strontium aluminum telluride (SrAl₂Te₄) (space group P4/nbm); mBJ; CBM effective mass: 0.31 m_e
yttrium zinc silicide (YZn₂Si₂) (space group C2/m); HSE03; electronic density of states near the Fermi level (within about 0.2 eV): 0.298 states/eV per atom
intermetallic SrPd₂Al (space group P6₃/mmc); DFT-PBEsol; electron-phonon resistivity at 300 K: 11 μΩ·cm
intermetallic SrCdZn (space group P4/nmm); DFT-PBEsol; K_0: 36 GPa
Cu₂GeO₆Sn (space group Pmm2); HSEsol (remark: not the ground state); net spin moment: 0.2 μ_B/atom
zinc tin lead antimonide (Zn₂SnPbSb₄) (space group I4̄), at 1.5 GPa; DFT-r2SCAN; electronic density of states near the Fermi level (within about 0.2 eV): 0.045 states/eV per atom
Tl2PBi (space group I-42d), on the lattice of In2PBi; DFT (LDA); electronic density of states near the Fermi level (within about 0.2 eV): 0.124 states/eV per atom
As₆Ga₄In₃Sb (space group Cm); DFT-r2SCAN; average distance between Ga and its 4 nearest neighbours: 2.499 Å
SrAl2SiSn (space group P3m1); DFT-PBEsol; frequency of the lowest Γ-point optical mode (negative values denote imaginary frequencies): 63.74 cm^-1; e-ph resistivity at 300 K (I ∥ ab): 47.58 μΩ·cm; ρ_c (phonon-limited, 300 K): 219.9 μΩ·cm; λ_e-ph: 0.368; electronic mean free path at T = 300 K: 6.648 nm
Ge₂Mg₃O₈Zn (space group R3̄m); DFT-PBEsol; K_0: 172 GPa
Mg2CdZnTe4 (space group I-42m); DFT-r2SCAN; directional harmonic mean hole mass ⟨1/m_h*⟩⁻¹: 0.334 m_e
bismuth molybdenum nitride (BiMoN₃) (space group Cmcm); r2SCAN+SOC; E_form: 0.2 eV/atom
barium strontium tin germanide (BaSrSnGe) (space group Amm2); r2SCAN+D3(BJ)-ATM+SOC; electronic density of states near the Fermi level (within about 0.2 eV): 0.302 states/eV per atom; ⟨v_F⟩: 4.150 10⁵ m/s
SiHF3 (space group Cmc21), at 6 GPa; DD-r2SCANH; calculated E_gap: 13.6 eV
GeLi₂PbS₄ (space group I4̄2m), ε_[001] = +2.4%, uniaxial; DFT-PBEsol (remark: without LO-TO splitting); top zone-centre optical mode: 396 cm^-1
lutetium indium gallium nitride (LuIn₂GaN₄) (space group P3m1); DFT-PBEsol; frequency of the lowest Γ-point optical mode (negative values denote imaginary frequencies): 55.54 cm^-1
Al₂In₂N₃Sb (space group Cm); SevenNet-l3i5 (machine-learned potential) (remark: without LO-TO splitting); top zone-centre optical mode: 751 cm^-1
intermetallic YPdZn (space group Cmcm); DFT-PBEsol; longitudinal acoustic velocity (polycrystalline average): 4.513 km/s; transverse elastic wave velocity in the polycrystal: 2.289 km/s; Θ_D (elastic): 286.9 K
SrLaZn2Ga2 (space group P-3m1); SevenNet-l3i5 (machine-learned potential) (remark: without LO-TO splitting); top zone-centre optical mode: 145 cm^-1
calcium phosphide (Ca₂P) (space group R3̄m); vdW-DF2; electronic density of states near the Fermi level (within about 0.4 eV): 0.549 states/eV per atom
AlC₂Hf₄Si (space group P6̄m2), cell parameters taken from Ti₄AlSiC₂; DFT-PBEsol; e-ph resistivity at 300 K (I ∥ ab): 13.45 μΩ·cm; ρ_c (phonon-limited, 300 K): 18.01 μΩ·cm; λ_e-ph: 0.250; electronic mean free path at T = 300 K: 10.73 nm
pyrite-type MgSe₂ (space group Pa3̄); DFT (LDA) (remark: doubtful: it includes the strain energy of another functional's geometry); E_form: -0.8 eV/atom
intermetallic LiAgIn₂ (space group Fm3̄m); DFT-PBEsol; volume per atom: 19 Å³/atom
GaBiS2 (space group P2/c); DFT-PBEsol (remark: without LO-TO splitting); top zone-centre optical mode: 344 cm^-1